Simulation summary

Within BEEF-vdW on rescaled rev-vdW-DF2 geometries, carbon incorporated at one Si lattice site 2.7 Å beneath the IrSi(011) surface (Si-terminated) (axes b < a < c, C relaxes off the site) (remark: the same calculation in rev-vdW-DF2 missed its lab check on pure metals) is found to have an energy cost of replacing one silicon atom by carbon, relative to gaseous CH4 less 2 H2 and to solid silicon of 4.45 eV and a solute segregation energy (zero at the corresponding site 4.5 Å deep, negative where this site is more stable) of -0.66 eV.